Computed values

We ran HSE06 on W substituting for Nb in Nb3Mo4 [R-3] (1 in 12) and found that its substitution energy is 0.10 eV. We ran HSE06 on BaSrMg4Ti4O14 [Cm] and found that its mean nearest-neighbour (NN) separation for strontium is 2.518 angstrom and its mean nearest-neighbour (NN) separation for barium is 2.687 angstrom.